Calculated properties

subsurface interstitial O under the Si-terminated C54-TiSi2(111) surface, axes a < b < c, 1.5 O atoms/nm², most stable site up to 2.15 Å deep by BEEF-vdW on rescaled rev-vdW-DF2 geometries (remark: the same calculation in rev-vdW-DF2 missed its lab check on pure metals; the clean surface is partly reconstructed) → energy change on absorbing O from H2O(g) and releasing H2(g) (negative if energetically favourable) 0.90 eV, energy difference ΔE with respect to O at the surface adsorption site 1.97 eV
amorphous AlOF, ligand transfer F* + SiHCl(CH3)2 → Cl* + SiHF(CH3)2, which hands Cl to a top Al atom (originally bonded to 4 F and 2 O), 1.39 nm² cell by RPBE//r²SCAN+rVV10 (remark: not checked against measurements; one site of one small amorphous model; the starting site has a lower form) → reactant adsorption energy before reaction (negative means binding) -0.03 eV, energy of the separated products relative to the separated reactants 0.10 eV, reaction energy to the adsorbed products, referenced to the separated reactants, excluding desorption -0.19 eV, desorption energy of the product molecule 0.29 eV
a-In–Ga–Zn–O with cation ratio In:Ga:Zn = 2:1:1, In atom (bonded to 6 O; to 5 O without the defect; 2.83 Å from the defect) at interstitial H (charge -1; as a hydroxyl; nearest metals Zn at 2.5 Å, Ga at 2.8 Å, In at 2.8 Å, In at 3.0 Å and In at 3.0 Å) by DFT-r2SCAN (remark: not checked against measurements; a learned potential made the glass; it may ionize in a larger cell; metals trap two of the electrons, and in HSE06 such forms are almost never as stable as charge +1; without the cell's charged background, about 0.2 eV higher per unit of positive charge; with the core hole its sign may differ) → In 1s binding energy shift without final-state effects, relative to the In average in the defect-free film 0.05 eV, In 1s BE shift (initial state only, same atom, defective minus pristine) -0.29 eV
Langmuir–Hinshelwood step cyclo[C(CHCH)CCHCHCHCH](a) + O(a) → cyclo[C(CCH)CCHCHCHCH](a) + OH(a) over Ru(10-15) by harmonic transition-state theory on RPBE//rev-vdW-DF2 → log10 of the site-normalized forward rate constant in s⁻¹ at unit coverages, 200 °C -1.4, log10 of the site-normalized forward rate constant in s⁻¹ at unit coverages, 300 °C 1.2, log10 of the site-normalized forward rate constant in s⁻¹ at unit coverages, 400 °C 3.0, log10 of the site-normalized backward rate constant in s⁻¹ at unit coverages, 300 °C 0.1
MoOCl2* → MoOCl* + Cl* on Mo(111) by RPBE//rev-vdW-DF2 (remark: this method puts whole depositions too far uphill) → reaction energy with each species adsorbed separately -0.10 eV
(Mg, Ta)-codoped w-AlN with Mg on 33.3% and Ta on 16.7% of cation sites, fully relaxed, single Al24Mg16Ta8N48 SQS, single domain by DFT-HSE06 (remark: not checked against measurements) → elastic modulus C11 282 GPa, elastic modulus C12 129 GPa, elastic modulus C13 110 GPa, elastic modulus C33 140 GPa, elastic modulus C44 96 GPa
zinc-blende BP [F-43m], O on P's site, neutral, 1 unpaired electron, 1e20 defects/cm³ by r²SCAN + T-matrix and Boltzmann transport (remark: this method missed its lab check; leaves out scattering by the defect's spin or reorientation) → lattice thermal conductivity κ_L at 200 K 385 W/(m·K), lattice thermal conductivity κ_L at 400 K 183 W/(m·K), lattice thermal conductivity κ_L at 600 K 127 W/(m·K)
[B(HO2)(OH)2]⁰(aq), trigonal planar, singlet, ligand bound by 1 O, protonated at O; ligand, in any protonation state: peroxide by B3LYP-D4/C-PCM with no outer waters → B–O(ligand) bond length 1.398 Å, shortest B–O(hydroxo) bond distance 1.357 Å, d_max(B–OH) 1.362 Å
otherwise H-covered Si(001)-2×1, band of the antisymmetric C-H stretch of CH3 bonded to Si (2 modes per cell) at the reacting site after the step SiH3CH3(g) → SiH2CH3* + H* (at the two atoms of one dimer (bare Ge and bare Ge)), 2.4 nm² cell by r²SCAN+rVV10 (remark: the product may have lower forms) → intensity-weighted average harmonic wavenumber 3108 1/cm, anharmonic vibrational frequency in the Morse approximation 2981 1/cm, harmonic vibrational frequency upon H-to-D isotopic substitution 2300 1/cm
pristine TiN(100), reaction SiMe2(tBu)(NMe2) → C8H20NSi* + H* (by C-H scission, with the H going to the surface's N; SiMe2(tBu)(NMe2) = (tert-butyl)(dimethylamino)dimethylsilane), surface cell area 1.16 nm² by RPBE//r²SCAN+rVV10 (remark: not checked against measurements) → reaction energy from the separated reactants to the adsorbed products 1.93 eV
PtAl [P2_13], interstitial Al (Al_i) by LAK + defect scattering theory (remark: not checked against measurements; only the initial slope, as a whole at.% may add far less; may not be converged with the cell's size; a host atom left its site as it relaxed) → dilute-limit defect resistivity per at.% 71.1 μΩ cm per at.%
diffusion of the interstitial H in bulk C11b WSi2 by RPBE (remark: not checked against measurements) → migration barrier E_m 0.31 eV
a free-standing (100) film of 8 cation layers cut from tetragonal (P42/nmc) Hf0.5Zr0.5O2, indexed on a 3.6 × 3.6 × 5.2 Å cell, Hf and Zr in alternate planes, with 3 × (O replaced by 2 F) on each face per 37 Å² cell by r²SCAN+rVV10 (remark: not checked against measurements; it may have no barrier to the lower form; only metastable) → out-of-plane distance between metal-ion layers 1 and 2, numbered from the termination with the higher vacuum level 1.971 Å, out-of-plane distance between metal-ion layers 2 and 3, numbered from the termination with the higher vacuum level 1.751 Å, out-of-plane distance between metal-ion layers 3 and 4, numbered from the termination with the higher vacuum level 1.811 Å, out-of-plane distance between metal-ion layers 4 and 5, numbered from the termination with the higher vacuum level 1.822 Å, out-of-plane distance between metal-ion layers 5 and 6, numbered from the termination with the higher vacuum level 1.705 Å, out-of-plane distance between metal-ion layers 6 and 7, numbered from the termination with the higher vacuum level 1.983 Å
freestanding (001)-oriented monoclinic HfO2 (P21/c) thin film with a thickness of 6 cation layers, 2×1 cell, bare, doped with 1 Si for Hf per 53 Å² cell, dopants in the outermost cation layer by PBEsol on r²SCAN+rVV10 geometries (remark: not checked against measurements; includes a lasting rearrangement of the host) → E_sol (α-cristobalite in, m-HfO2 out) -0.440 eV per Si, doping-induced change in the vacuum level difference (dopant-side surface minus opposite surface) 0.76 eV
RhSi [P2_13], suspended 0.59 nm diameter [110]-oriented nanowire, 14 atoms/cell, cell formula Rh7Si7, 300 K, I ∥ wire axis by PBEsol + non-self-consistent spin-orbit coupling on rescaled r²SCAN geometries (remark: not checked against measurements) → ballistic conductance at E − E_F = -0.2 eV 0.663 G₀, ballistic conductance at E − E_F = -0.1 eV 1.01 G₀, ballistic conductance at E − E_F = +0.1 eV 1.26 G₀, ballistic conductance at E − E_F = +0.2 eV 1.56 G₀
SiC [P63mc], B on C's site at the C core of the basal 90° Shockley partial, 4H polytype, Burgers vector 1/3⟨1-100⟩, line along ⟨11-20⟩, glide plane (0001), core structure: glide set, with the double-period reconstruction, one defect per 12.3 Å of line by DFT-r2SCAN → B nearest-neighbour distance at the dislocation core (q = -1) 1.72 Å, Löwdin Q(B), core site, charge state -1 -0.72 e, separation between the most favourable binding site and the centre of the dislocation core in charge state -1 0.7 Å, excess Voronoi cell volume in the defect-free core at its preferred segregation site (charge state -1) -5.6 %